the reaction CH2C(CH2)NH2* → CH2C(CH2)NH* + H* on Ni-terminated δ-Ni2Si(100) (axes b < a < c) by harmonic transition-state theory on RPBE//rev-vdW-DF2 -> log10(k$_{f}$/s⁻¹) at 200 °C 0.9, log10(k$_{f}$/s⁻¹) at 300 °C 3.1, log10(k$_{f}$/s⁻¹) at 400 °C 4.6, base-10 logarithm of the per-site reverse rate constant in s⁻¹ at 300 °C and unit coverages 6.2
step in which adsorbed Mo(CH$_{2}$CHCH$_{2}$)$_{4}$ and adsorbed O react to give adsorbed Mo(CH$_{2}$CHCH$_{2}$)$_{3}$ and adsorbed CH$_{2}$CH(CH$_{2}$)O on Mo(110) by harmonic transition-state theory on rev-vdW-DF2 (remark: this method missed its lab check on barriers; only an estimate, as no saddle converged) -> common logarithm of the rate constant of the forward reaction in s⁻¹ per site, at 200 °C and unit coverages -10.3, common logarithm of the rate constant of the forward reaction in s⁻¹ per site, at 300 °C and unit coverages -6.5, common logarithm of the rate constant of the forward reaction in s⁻¹ per site, at 400 °C and unit coverages -3.8, base-10 logarithm of the per-site reverse rate constant in s⁻¹ at 300 °C and unit coverages -27.7
a-SiOₓ, x = 1.75, with a single Cu interstitial, charge state 0, averaged over the lowest-energy site in each cell by r2SCAN (remark: this method missed its lab check; the glass is a bond-switching model) -> d$_{NN}$ of Cu 2.12 angstrom
diamond cubic silicon (space group No. 227), Se-vacancy complex (VSi–SeSi), total magnetic moment 1 μB for q = +1 and 2 μB for q = 0 by r2SCAN (remark: the spin is unsure; this method missed its lab check) -> (0/1+) defect level above the top of the valence band 0.32 eV, (0/1+) defect level below the bottom of the conduction band 0.45 eV
model native oxide of Mo: a-MoO$_{3}$, 4.1 OH nm⁻², bis(cyclopentadienyl)dihydridomolybdenum adsorbed, slab cell with a surface area of 1.46 nm² by transition-state theory on HSE06-D3(BJ)//r2SCAN+rVV10 (remark: not checked against measurements; one patch of a glass that a learned potential made) -> activation energy for molecular desorption from the Arrhenius equation at 250 °C 2.21 eV, lg(k$_{des}$/s⁻¹), molecular desorption, T = 150 °C -7.7, lg(k$_{des}$/s⁻¹), molecular desorption, T = 250 °C -2.6, lg(k$_{des}$/s⁻¹), molecular desorption, T = 350 °C 0.8, lg(k$_{des}$/s⁻¹), molecular desorption, T = 450 °C 3.2
clean MgO(100) slab, surface Mg atom (bonded to 5 O; 2.2 Å below the adsorbate-free surface's top heavy atom) beside intact adsorbed ZrCl4, areal coverage of 0.71 per square nanometer by HSE06 ΔSCF on r2SCAN+rVV10 geometries (remark: its lab check passed, but had no case like this; its calibration, in a metal, may not carry over; a bond of the surface opens) -> Mg 2p3/2 XPS peak position on a binding-energy scale zeroed at the adsorbate-free surface's vacuum level and calibrated with one measured line 53.64 eV
a-SiO$_{2}$ (4.1 OH/nm²), reaction [C2H3O2]* + Mo(cht)(CO)3 → [C2H3O2]Mo(cht)(CO)2* + CO (Mo(cht)(CO)3 = tricarbonyl(cycloheptatriene)molybdenum) at a full inhibitor layer of acetic acid (bound by AcOH + OH* → C2H3O2* + H2O; 3.4 per nm²), slab cell with a surface area of 1.45 nm² by r2SCAN+rVV10 (remark: an unconfirmed saddle; one patch of a glass that a learned potential made; the slab has a lower form) -> interatomic distance between the reacting molybdenum and oxygen atoms at the transition state 2.32 angstrom, interatomic distance between the reacting molybdenum and carbon atoms at the transition state 2.57 angstrom
3C-SiC (space group F-43m) with 0.926% of the Si atoms replaced by Sb (4.5×10²⁰ cm⁻³), neutral dopants arranged periodically, fixed undoped r2SCAN cell, without spin-orbit interaction by r2SCAN (remark: not checked against measurements) -> Fermi energy measured from the bottom of the conduction band in the dopant-free host with as many added electrons and a uniform neutralizing background 0.305 eV